DFT results

When the reaction N-SiH2(NEt2)* + NH2 → N-SiH2(NH2)* + NEt2 (ligand's substitution by a radical; following N-H* + SiH2(NEt2)2 → N-SiH2(NEt2)* + HNEt2; the grafted Si is bonded to one NH of the surface) on β-Si3N4(0001) terminated with 6.0 NH2 and 6.0 NH groups per nm² (lateral cell area of 1.50 nm²) is calculated with transition-state theory on RPBE//r²SCAN+rVV10 (remark: not checked against measurements), the log₁₀ of the rate of crossing the barrier from the gas, per free site, in s⁻¹, at p = 1 Torr and T = 100 °C is -5.5, the log₁₀ of the rate of crossing the barrier from the gas, per free site, in s⁻¹, at p = 1 Torr and T = 200 °C is -3.9, the log₁₀ of the rate of crossing the barrier from the gas, per free site, in s⁻¹, at p = 1 Torr and T = 300 °C is -2.9 and the log₁₀ of the rate of crossing the barrier from the gas, per free site, in s⁻¹, at p = 1 Torr and T = 400 °C is -2.1.
We ran transition-state theory on r²SCAN+rVV10 on the etch step (*GeH)(*Si)2Si(OH) + H2O(g) → (*Si)2Si(OH)2 + *GeH2 (H2O breaking the Si-Ge dimer bond) on Si0.5Ge0.5(100), with OH on each dimer's Si and H on its Ge, on alternate sides of the row (at a site where one Si atom starts bonded to O at 1.66, Si at 2.35, Si at 2.37, Ge at 2.47 Å, 1.22 nm² cell) (remark: this method missed its lab check on barriers; one random arrangement of the alloy) and found that its log10 of the rate per vacant site in s⁻¹ for barrier crossing from the gas phase, 1 Torr and 25 °C is -9.6, its log10 of the rate per vacant site in s⁻¹ for barrier crossing from the gas phase, 1 Torr and 250 °C is -4.5, its log10 of the rate per vacant site in s⁻¹ for barrier crossing from the gas phase, 1 Torr and 600 °C is -1.7, its common logarithm of the elementary-step rate constant in s⁻¹ at 25 °C, referenced to the adsorbed state is -9.5, its common logarithm of the elementary-step rate constant in s⁻¹ at 250 °C, referenced to the adsorbed state is -0.3 and its common logarithm of the elementary-step rate constant in s⁻¹ at 600 °C, referenced to the adsorbed state is 4.6.
We ran transition-state theory on r²SCAN+rVV10 on the ligand transfer O* + SiF4 → O-SiF3* + F*, which hands F to a top Si atom (originally bonded to 4 O) on a-SiO2, 1.4 free OH per square nanometre (A = 1.45 nm² per surface cell) (remark: not checked against measurements; one patch of a glass that a learned potential made; the site is in a strained three-membered ring; the surface is metastable, as it has a lower form) and found that its log10 of the rate per vacant site in s⁻¹ for barrier crossing from the gas phase, 1 Torr and 150 °C is -4.7, its log10 of the rate per vacant site in s⁻¹ for barrier crossing from the gas phase, 1 Torr and 250 °C is -3.6, its log10 of the rate per vacant site in s⁻¹ for barrier crossing from the gas phase, 1 Torr and 350 °C is -2.8, its common logarithm of the elementary-step rate constant in s⁻¹ at 150 °C, referenced to the adsorbed state is 0.4, its common logarithm of the elementary-step rate constant in s⁻¹ at 250 °C, referenced to the adsorbed state is 2.5 and its common logarithm of the elementary-step rate constant in s⁻¹ at 350 °C, referenced to the adsorbed state is 4.0.
We ran transition-state theory on HSE06-D3(BJ)//r²SCAN+rVV10 on the etch step (*Si)SiF3 + Br(g) → *Si• + SiBrF3(g) (Br• breaking the last Si-Si back bond; once the site has reacted with 2 F2) on Si(111) with one F on each top Si atom (A = 1.15 nm² per surface cell) (remark: this method missed its lab check on barriers; an adsorbed atom starts beneath the surface; its electronic state is in doubt; semilocal DFT tends to lower or remove radicals' barriers; without the halogen atom's spin-orbit coupling) and found that its log10 of the rate per vacant site in s⁻¹ for barrier crossing from the gas phase, 1 Torr and 25 °C is -2.6, its log10 of the rate per vacant site in s⁻¹ for barrier crossing from the gas phase, 1 Torr and 250 °C is 0.2 and its log10 of the rate per vacant site in s⁻¹ for barrier crossing from the gas phase, 1 Torr and 600 °C is 1.8.
We ran transition-state theory on HSE06-D3(BJ)//r²SCAN+rVV10 with a ωB97M-V cluster correction on the etch step (*Ge)(*GeH)2Ge(CH3) + HCl(g) → (*Ge)(*GeH)GeCl(CH3) + *GeH2 (HCl breaking the Ge-Ge chain bond) on H-terminated Ge(110) (one H per surface Ge atom) (1.36 nm² slab model) (remark: r2SCAN+rVV10 missed its lab check on barriers; a lower path may exist) and found that its base-10 logarithm of the reaction rate in s⁻¹ per unoccupied site, starting from the gaseous reactant at 1 Torr and 25 °C is -26.9, its base-10 logarithm of the reaction rate in s⁻¹ per unoccupied site, starting from the gaseous reactant at 1 Torr and 250 °C is -13.8, its base-10 logarithm of the reaction rate in s⁻¹ per unoccupied site, starting from the gaseous reactant at 1 Torr and 600 °C is -6.7 and its decadic logarithm of the barrier-crossing rate constant in s⁻¹ from the adsorbed state at 25 °C is -19.8.
We ran transition-state theory on rev-vdW-DF2//r²SCAN+rVV10 on the reaction Ga(CH3)3(g) → Ga(CH3)2* + CH3* (dissociative adsorption; Ga(CH3)2 goes to the As atom and CH3 to the In atom) at a threefold atom at the trench's edge and the dimer atom that it bears (bare In and bare As) on clean InAs(001)-(2×4)β2 (lateral cell area of 2.96 nm²) (remark: r2SCAN+rVV10 missed its lab check on barriers) and found that its log₁₀ of the rate of crossing the barrier from the gas, per free site, in s⁻¹, at p = 1 Torr and T = 400 °C is 2.9, its log₁₀ of the rate of crossing the barrier from the gas, per free site, in s⁻¹, at p = 1 Torr and T = 550 °C is 2.4 and its log₁₀ of the rate of crossing the barrier from the gas, per free site, in s⁻¹, at p = 1 Torr and T = 700 °C is 2.0.
We ran transition-state theory on r²SCAN+rVV10 on the reaction H2 → H* + H* (dissociative adsorption) on bare wurtzite ZnO(10-10) (lateral cell size 1.34 nm²) (remark: this method missed its lab check on barriers) and found that its base-10 logarithm of the forward reaction rate (s⁻¹ per vacant site) for the gaseous reactant at 1 Torr and 100 °C is 3.7, its base-10 logarithm of the forward reaction rate (s⁻¹ per vacant site) for the gaseous reactant at 1 Torr and 200 °C is 3.6, its base-10 logarithm of the forward reaction rate (s⁻¹ per vacant site) for the gaseous reactant at 1 Torr and 300 °C is 3.6, its base-10 logarithm of the forward reaction rate (s⁻¹ per vacant site) for the gaseous reactant at 1 Torr and 400 °C is 3.5 and its decadic logarithm of the unimolecular rate constant (s⁻¹) for reaction of the adsorbed complex at 100 °C is 9.9.
When the reaction NH2N(CH3)2(g) → NH2* + N(CH3)2* (dissociative adsorption; NH2 goes to the N rest atom and N(CH3)2 to the Al adatom) at an adatom and the nearest rest atom (bare Al and bare N) on bare AlN(000-1)-2×2 surface with Al adatoms (lateral cell area of 1.00 nm²) is calculated with transition-state theory on r²SCAN+rVV10 (remark: this method missed its lab check on barriers), the log₁₀ of the rate of crossing the barrier from the gas, per free site, in s⁻¹, at p = 1 Torr and T = 1600 °C is 4.3, the log k (base 10, s⁻¹) referenced to the adsorbed state, T = 1100 °C is 8.1, the log k (base 10, s⁻¹) referenced to the adsorbed state, T = 1350 °C is 8.9 and the log k (base 10, s⁻¹) referenced to the adsorbed state, T = 1600 °C is 9.5.
We ran transition-state theory on RPBE//r²SCAN+rVV10 on the reaction O-H* + SiBr4 → O-SiBr3* + HBr (first ligand exchange) on hydroxylated α-Al2O3(0001), with 15.3 bridging OH per nm² (1.37 nm² cell) (remark: r2SCAN+rVV10 missed its lab check on barriers) and found that its base-10 logarithm of the forward reaction rate (s⁻¹ per vacant site) for the gaseous reactant at 1 Torr and 100 °C is -21.4, its base-10 logarithm of the forward reaction rate (s⁻¹ per vacant site) for the gaseous reactant at 1 Torr and 200 °C is -16.7, its base-10 logarithm of the forward reaction rate (s⁻¹ per vacant site) for the gaseous reactant at 1 Torr and 300 °C is -13.6 and its base-10 logarithm of the forward reaction rate (s⁻¹ per vacant site) for the gaseous reactant at 1 Torr and 400 °C is -11.4.
When the etch step CCl4(g) → CCl3 (near the surface, with no covalent bond to it) + Cl (on 1 Zn), where the CCl3 is held as a cation (CCl4 breaking its C-Cl bond) on bare zinc-blende ZnS(110) (1.22 nm² cell) is calculated with transition-state theory on r²SCAN+rVV10 (remark: not checked against measurements; the saddle may be that of another motion), the log10 of the rate per vacant site in s⁻¹ for barrier crossing from the gas phase, 1 Torr and 25 °C is -6.8, the log10 of the rate per vacant site in s⁻¹ for barrier crossing from the gas phase, 1 Torr and 250 °C is -2.8, the log10 of the rate per vacant site in s⁻¹ for barrier crossing from the gas phase, 1 Torr and 600 °C is -0.5, the common logarithm of the elementary-step rate constant in s⁻¹ at 25 °C, referenced to the adsorbed state is -3.6, the common logarithm of the elementary-step rate constant in s⁻¹ at 250 °C, referenced to the adsorbed state is 3.6 and the common logarithm of the elementary-step rate constant in s⁻¹ at 600 °C, referenced to the adsorbed state is 7.5.
When the reaction SiHCl3(g) → SiHCl2* + Cl* (dissociative adsorption) at the two atoms of one dimer (bare Si and bare Si) on otherwise H-saturated 3C-SiC(001)-2×1 slab (lateral cell area of 1.52 nm²) is calculated with transition-state theory on rev-vdW-DF2//r²SCAN+rVV10 (remark: r2SCAN+rVV10 missed its lab check on barriers), the log₁₀ of the rate of crossing the barrier from the gas, per free site, in s⁻¹, at p = 1 Torr and T = 1100 °C is 2.5, the log₁₀ of the rate of crossing the barrier from the gas, per free site, in s⁻¹, at p = 1 Torr and T = 1350 °C is 2.4, the log₁₀ of the rate of crossing the barrier from the gas, per free site, in s⁻¹, at p = 1 Torr and T = 1600 °C is 2.3, the log k (base 10, s⁻¹) referenced to the adsorbed state, T = 1100 °C is 12.0 and the log k (base 10, s⁻¹) referenced to the adsorbed state, T = 1350 °C is 12.0.